* ScMg₂Al (Cmcm): r2SCAN states at the Fermi level per eV per atom of its element (Sc 3d) 1.28, states at the Fermi level per eV per atom of its element (Al 3p) 0.36
* CaAg₄F₆ (P1): r²SCAN shifted to the HSE06 gap calculated onset above band gap 0.45 eV, onset of direct absorption at 10 per μm 4.77 eV, direct absorption at 589 nm 0.00 per μm, efficiency of an ideal solar cell 0.5 μm thick by direct absorption 5.9 %